DFT results

Q: What does DD-PBE0 on HSE06 geometries give for interstitial Y in diamond cubic Si in Fd-3m (charge +2, spin 1/2, about C3v symmetry, nucleus: Si with 4 Si at 2.35 to 2.36 Å, 6.11 Å from the atom with the most spin, mean of 6 alike)?
A: The net spin on the atom (in its Voronoi cell) is 0.007 electrons.